Calculated properties

HSE06 run on CdAg2SiSe4 (space group I-42m, No. 121), +1% uniaxial strain along [001], other dimensions held finished: avg. NN distance rNN = 2.439 Å, shortest center-to-vertex distance in the Se coordination polyhedron = 2.295 Å, longest Se bond length in the first coordination shell = 2.696 Å
r2SCAN+rVV10 run on Bi4Te4SeS (space group P2/m, No. 10), on the lattice of Sn4Te4SeS finished: avg. NN distance rNN = 2.965 Å, average distance from the Bi site to its 6 nearest neighbors = 2.986 Å